DFT results

Formula & System & Method & Remark & Interatomic distance between bonded Mo and Cl atoms [Å] & Shortest Mo–Cu bond length to the surface [Å] & Longest adsorbate–surface Mo–Cu bond [Å] & Height relative to the topmost heavy atom of the surface before adsorption [Å] \\
\hline
clean (111) surface of copper & Mo atom (in Cl2Mo; bonded to 2 Cl, and to 4 Cu of the surface) of the adsorbed product of the step MoCl3* → MoCl2* + Cl* (earlier: MoCl5 dissociates at its bond to Cl, then the fragment gives Cl to the face), adsorbed at a surface density of 1.14 × 10¹⁴ per cm² & r2SCAN+rVV10 & the product may have lower forms & 2.36 & 2.48 & 2.91 & 2.0 \\